DFT results

monoclinic HfO2 in P21/c, chromium-on-hafnium substitution, net spin 2 μB at charge 0 and 3 μB at charge -1 | HISS (remark: such values missed their lab check) | E_em for electron capture at q = 0 (vertical, if radiative) 3.60 eV | Franck-Condon photoionization energy for electron release from charge -1 6.10 eV